- tetragonal VIr: r²SCAN E_form -0.57 eV per atom
- Zr4Mn (I4/m, #87): BEEF-vdW E_form -0.04 eV per atom
- Ca2Ni3CuSiGe (P3m1, #156), 1 + 1 superlattice: PBEsol E_form -0.46 eV per atom
- Hf2Sn (I4/mmm): WC (remark: doubtful: it includes the strain energy of another functional's geometry) E_form -0.36 eV per atom